r2SCAN predicts that orthorhombic TbPdSn(1 0 1) (space group Pnma) (remark: on (101), S next to Tb, H to Pd and Tb) has a r2SCAN dissociative adsorption energy of H<sub>2</sub>S (adjacent fragments) of -1.71 eV.

r2SCAN gives orthorhombic TmNiB<sub>4</sub>(2 1 1) (space group Pbam) (remark: on (211), next to B and Tm) a r2SCAN dissociative adsorption energy of H<sub>2</sub>S (adjacent fragments) of -2.63 eV.

r2SCAN gives trigonal Hf<sub>2</sub>Pd<sub>3</sub>Zn(0001) (space group P-3m1) (remark: on (0001), S next to Hf and Zn, H to Hf and Pd) a r2SCAN dissociative adsorption energy of H<sub>2</sub>S (adjacent fragments) of -1.57 eV.